Task: estimate the binary-encounter-Bethe (BEB) theory on Hartree-Fock orbitals with an ωB97M-V threshold result for gaseous ZnF (name: zinc monofluoride) (remark: this method missed its lab check).
Answer: maximum total electron ionization cross section σ$_{max}$ 3.91 Å²

Task: estimate the binary-encounter-Bethe (BEB) theory on G0W0 levels//ωB97X-D3(BJ) result for gaseous ScCl3(PH3) (name: trichloro(phosphine)scandium) (remark: not checked against measurements).
Answer: maximum total electron ionization cross section σ$_{max}$ 18.7 Å² and electron energy E$_{max}$ at peak ionization cross section 66 eV

Q: What does binary-encounter-Bethe (BEB) theory on G0W0 levels//ωB97X-D3(BJ) give for gaseous W(NH3) (name: amminetungsten) (remark: not checked against measurements)?
A: The maximum total electron ionization cross section σ$_{max}$ is 13.2 Å² and the electron energy E$_{max}$ at peak ionization cross section is 50 eV.

Q: What does binary-encounter-Bethe (BEB) theory on G0W0 levels//ωB97X-D3(BJ) give for gaseous AuMe2(PMe3) (name: dimethyl(trimethylphosphine)gold) (remark: not checked against measurements)?
A: The maximum total electron ionization cross section σ$_{max}$ is 28.4 Å² and the electron energy E$_{max}$ at peak ionization cross section is 70 eV.

Q: What does binary-encounter-Bethe (BEB) theory on G0W0 levels//ωB97X-D3(BJ) give for gaseous Os(OH) (name: hydroxoosmium) (remark: not checked against measurements)?
A: The maximum total electron ionization cross section σ$_{max}$ is 9.53 Å² and the electron energy E$_{max}$ at peak ionization cross section is 68 eV.

Task: estimate the binary-encounter-Bethe (BEB) theory on G0W0 levels//ωB97X-D3(BJ) result for gaseous Fe(CO)4(NMe3) (name: tetracarbonyl(trimethylamine)iron) (remark: not checked against measurements).
Answer: maximum total electron ionization cross section σ$_{max}$ 27.6 Å² and electron energy E$_{max}$ at peak ionization cross section 89 eV

Q: What does binary-encounter-Bethe (BEB) theory on G0W0 levels//ωB97X-D3(BJ) give for gaseous SiH2(C2H4) (name: (ethylene)dihydridosilicon) (remark: this method missed its lab check)?
A: The maximum total electron ionization cross section σ$_{max}$ is 10.1 Å².